Computed values

At the HSE06 level, the (11-20) surface of VTlF2 [R-3m] (4.9 Å film) shows an electronic DOS in a window of about ±0.2 eV centered on the Fermi energy of 0.243 states/eV per atom, a spin polarization near the Fermi level of 51.30 % and a largest atomic spin magnetic moment of 2.430 μ_B.
At the r2SCAN level, the Au1 Nb4(100) surface [C2/m] (20.2 Å thin film) shows an electronic DOS in a window of about ±0.2 eV centered on the Fermi energy of 1.019 states/eV per atom.
At the HSE06 level, the Ba1 Ge6 Ir4(001) surface [I-42m] (4.5 Å thin film) shows an electronic DOS in a window of about ±0.2 eV centered on the Fermi energy of 0.371 states/eV per atom.
At the rVV10 level, a sheet of Cu2TiTe3 [P21/m] (2 layers) shows an electronic DOS in a window of about ±0.2 eV centered on the Fermi energy of 0.269 states/eV per atom.
According to optB88-vdW, a film with its surfaces parallel to the (11-20) planes of B4 Ca1 Nb1 (~8 Å thick, outermost Ca replaced by Sr) has an electronic DOS in a window of about ±0.2 eV centered on the Fermi energy of 0.411 states/eV per atom.
According to PBEsol, the Mo3 Ta3 W2(100) surface [Immm] (6.4 Å thin film) (remark: doubtful: the cells may differ in a second way, such as a distortion that only some of them made, so their differences needn't come from the stated change) has an electronic DOS in a window of about ±0.2 eV centered on the Fermi energy of 1.191 states/eV per atom.
At the HISS level, the (0001) surface of Ru2Co [P-3m1] (12.6 Å film) shows an electronic DOS in a window of about ±0.2 eV centered on the Fermi energy of 0.511 states/eV per atom, a spin polarization near the Fermi level of -30.68 % and a largest atomic spin magnetic moment of 2.180 μ_B.
At the BEEF-vdW level, the Al1 Au3 Pd1(110) surface [C2/m] (11.4 Å thin film) shows an electronic DOS in a window of about ±0.2 eV centered on the Fermi energy of 0.311 states/eV per atom.
According to LDA, the perovskite calcium iridate(001) surface (7.9 Å thin film) has an electronic DOS in a window of about ±0.2 eV centered on the Fermi energy of 0.687 states/eV per atom.
At the r2SCAN level, the Ag1 Mg1 Zr1(100) surface [P4/nmm] (11.5 Å thin film) shows an electronic DOS in a window of about ±0.2 eV centered on the Fermi energy of 0.598 states/eV per atom.
At the PBEsol level, the (101) surface of V8Pt [I4/mmm] (11.4 Å film) shows an electronic DOS in a window of about ±0.2 eV centered on the Fermi energy of 1.112 states/eV per atom.
According to LDA, a film with its surfaces parallel to the (11-20) planes of C2 Ti1 V2 (approximately 7 Å thick, indexed in the ordered unit cell, with Mo on the outermost Ti sites) has an electronic DOS in a window of about ±0.2 eV centered on the Fermi energy of 0.775 states/eV per atom, a spin polarization near the Fermi level of 3.88 % and a largest atomic spin magnetic moment of 0.271 μ_B.
At the PBEsol level, La2 Pd1 Pt1 [R-3m] shows an electronic DOS in a window of about ±0.2 eV centered on the Fermi energy of 0.519 states/eV per atom, an average Fermi velocity of 5.107 10⁵ m/s, a polycrystalline shear modulus in the Voigt-Reuss-Hill approximation of 24.60 GPa, a Young's modulus (Voigt–Reuss–Hill average) of 66.57 GPa, a single-crystal elastic constant C11 of 107.4 GPa and a single-crystal elastic constant C12 of 54.63 GPa.
According to PBEsol, Al1 Co1 Cu6 [R-3m] has an electronic DOS in a window of about ±0.2 eV centered on the Fermi energy of 0.725 states/eV per atom, a spin polarization near the Fermi level of -52.27 %, a single-crystal elastic constant C11 of 280.9 GPa, a single-crystal elastic constant C12 of 118.4 GPa, a single-crystal elastic constant C13 of 87.00 GPa and a single-crystal elastic constant C33 of 310.1 GPa.
At the r2SCAN+D3(BJ) level, the Nb1 Ta2 W3(010) surface [Cmmm] (13.6 Å thin film) shows an electronic DOS in a window of about ±0.2 eV centered on the Fermi energy of 0.798 states/eV per atom.
According to r2SCAN, the O1 Zr2(11-20) surface [P-3m1] (8.2 Å thin film) has an electronic DOS in a window of about ±0.2 eV centered on the Fermi energy of 0.558 states/eV per atom.